| crystal | symmetry | system | theory | remark | result |
|---|---|---|---|---|---|
| orthorhombic Cu₃Al | Pmmn, orthorhombic | 0.2 at.% excess Al, with the a axis shorter than b | RPBE + transition-state theory with r²SCAN vibrations | the same calculation in r2SCAN missed its lab check on diffusion in compounds; leaves out a mechanism that could be faster; a lower path may exist | -d ln D/d(1/kBT) at 300 °C, D being the net-transport (not tracer) diffusivity of Cu along b 1.52 eV; log10 D_Cu (cm²/s) at 100 °C, ∥ b, net transport, not tracer -22.2; log10 D_Cu (cm²/s) at 300 °C, ∥ b, net transport, not tracer -15.1; log10 D_Cu (cm²/s) at 400 °C, ∥ b, net transport, not tracer -13.1 |
| Al₃O₃N glass | - | reaction Al-O + H2O → Al-OH + H-O of one molecule with one Al-O bond, at one 1.79 Å bond picked as typical, with the attacked Al bonded to 2 O and 2 N, and the leaving O to 3 Al at angles of 89° and 131° to the bond | r²SCAN on r²SCAN+rVV10 geometries | barely checked against measurements; a learned potential made the glass; other bonds change too; probably about 0.2 eV too low, to judge by coupled cluster on molecules; the search is unsure in glasses with a metal; includes the molecule's move from another atom, where it may react more easily; the attacked bond doesn't fully break | E_act with respect to the molecule's most favorable state next to the bond 0.62 eV |
| gaseous VH2 | - | name: vanadium dihydride | ωB97M-V//ωB97X-D3(BJ) | - | anion energy change on optimisation from the neutral molecule's geometry -0.07 eV |
| conversion of surface-bound cyclo[CH₂CHCHCH₂CHCHCHCH] to cyclo[CH₂CHCHCHCHCHCHCH] by O adatoms, with OH* as co-product, on Cu(111) | - | - | harmonic transition-state theory on rev-vdW-DF2 | this method missed its lab check on barriers | log₁₀(k1/s⁻¹), forward step, per site with θ = 1 for each adsorbed reactant, T = 200 °C 10.9; log₁₀(k1/s⁻¹), forward step, per site with θ = 1 for each adsorbed reactant, T = 300 °C 11.3; log₁₀(k1/s⁻¹), forward step, per site with θ = 1 for each adsorbed reactant, T = 400 °C 11.6; lg(k_rev/s⁻¹) at 300 °C, site-normalised, unit coverages 4.4 |
| F-terminated m-HfO₂(1̄11) (18.3 F nm⁻²) | - | O atom (bonded to H and C, and to Hf of the surface; donating an H bond to F) of intact adsorbed iPrOH, coverage 0.76 per nm² | PBEsol ΔSCF on r²SCAN+rVV10 geometries | its lab check passed, but had no case like this; the surface is metastable, as it has a lower form; a bond of the surface opens | EB(O 1s) (adsorbate-free surface E_vac = 0, calibrated to one experimental line) 539.51 eV; O 1s chemical shift referenced to the substrate's own O 1s line 1.68 eV |
| adsorbed tungsten cluster of 5 atoms on clean ZrN(100) | - | unreacted with the surface | r²SCAN+rVV10 | this method missed its lab check; the program warned about an electronic state | energy of the heaped or upright form less the flat-lying form -1.10 eV |
| SiO₂ film on Si₃N₄ | - | Si atom (bonded to 3 O at 1.66 to 1.67 Å; 1.7 Å from the defect's centre; 3.7 Å into the amorphous SiO2 from the interface) at an O vacancy (charge -1; spin moment 1 μB; 2.7 Å into the amorphous SiO2 from the interface) in a stack | PBEsol ΔSCF on HSE06 geometries | atoms' shifts narrowly missed their lab check; one small model of the interface; the frozen core made Si's shifts 12% too large in test molecules; includes this model's interface dipole | Si 2p core-level shift in the initial-state approximation, relative to the average for atoms inside the amorphous Si₃N₄ in the absence of the defect -1.60 eV; screening contribution to the Si 2p binding-energy shift with respect to the average inside the a-Si₃N₄ without the defect -0.06 eV |
| amorphous In-Ga-Zn-O (In:Ga:Zn = 4:2:3) | - | O atom (bonded to 4 In; 3.67 Å from the defect) at an O vacancy (charge 0; the missing O was bonded to 2 In and 2 Zn; nearest metals In at 2.1 Å, Zn at 2.1 Å, Zn at 2.6 Å, In at 3.2 Å and In at 3.5 Å) | DFT (r2SCAN) | not checked against measurements; a learned potential made the glass; it may ionize in a larger cell; includes a lasting rearrangement of the glass; with the core hole its sign may differ | initial-state O 1s binding energy relative to the average for oxygen in the defect-free film 0.28 eV; initial-state ΔBE(O 1s) vs. the same atom without the defect -0.14 eV |
| aqueous [NbCl5(H2O)] | - | octahedral, singlet | ωB97M-V/SMD//B3LYP-D4 with no outer waters | - | IAO partial charge of Nb 1.28 e; average net charge per Cl ligand from IAO population analysis -0.30 e; IAO fragment charge of coordinated H2O 0.23 e; max q_IAO(H) 0.456 e |
| pristine Ru(0001) | - | octylphosphonic acid adsorbed, 1.57 nm² cell | optB88-vdW//r²SCAN+rVV10 | not checked against measurements; crowded by its periodic images | energy change on adsorption of the intact molecule (negative if bound) -2.06 eV |
| Hf₀.₅Zr₀.₅O₂ with the monoclinic P21/c structure and 6.25% cationic substitution by Ce | - | clamped to the polar phase's (001) plane at 0% biaxial strain, in its own lowest orientation, one quasi-random Hf15Zr15Ce2O64 cell | DFT (r2SCAN) | not checked against measurements | shortest pseudocubic lattice parameter 5.078 angstrom; intermediate pseudo-cubic cell parameter 5.286 angstrom; largest pseudocubic lattice parameter 5.317 angstrom |
| gamma-Nb4N3 | I4/mmm | r2SCAN structure | r²SCAN+SOC | - | a-axis ρ₀λ figure of merit in the constant-mean-free-path approximation 9.52 ×10⁻¹⁶ Ω m²; resistivity–mean free path product for transport along c, constant-λ approximation 14.1 ×10⁻¹⁶ Ω m²; constant-mean-free-path ρλ (harmonic mean over the three principal axes) 10.7 ×10⁻¹⁶ Ω m² |
| gas-phase ion-pair formation e⁻ + GaHMe → GaMe⁺ + H⁻ + e⁻ | - | - | PBE0-D3(BJ)//ωB97X-D3(BJ) | not checked against measurements | Eth (thermochemical, 0 K) 8.73 eV |
| h-BN | P63/mmc | Mn on B's site | r²SCAN+rVV10 with HSE06 band edges | this method missed its lab check on levels | zero-phonon energy for electron capture at a centre of charge +1 3.31 eV; structural relaxation energy after a defect of charge +1 captures an electron 0.48 eV; average phonon energy ⟨ħω⟩ for electron trapping at a defect of charge +1 133 meV; lower bound on the Huang–Rhys factor S for electron capture in charge state +1 3.6; classical activation energy for non-radiative electron capture by a centre of charge +1 4.15 eV; full width at half maximum of the emission band at 300 K for electron capture at charge +1 0.60 eV |
| In₂O₃ in the amorphous phase | - | O atom (neighbours In at 2.04 Å (which has 5 O), In at 2.12 Å (6 O), In at 2.13 Å (5 O); 2.6 Å from the defect) at an O vacancy (charge +2; the missing O was bonded to 4 In; nearest metals In at 2.3 Å, In at 2.5 Å, In at 2.5 Å, In at 2.6 Å and In at 3.1 Å) | r²SCAN ΔSCF | not checked against measurements; a learned potential made the glass; without the cell's charged background, about 0.2 eV higher per unit of positive charge | O 1s core-level shift (CLS) from the mean O binding energy in the pristine film 0.00 eV |
| splitting of SiF₂CH₃* into SiFCH₃* and F* on the NbSi₂(101̄2) facet | - | - | non-spin-polarized r²SCAN+rVV10//rev-vdW-DF2 in VASP | the same calculation in rev-vdW-DF2 missed its lab check; these minima needn't be the lowest | intrinsic forward barrier from the minimum immediately before the transition state 0.083 eV; ETS − E(local minimum just after the TS) 0.075 eV |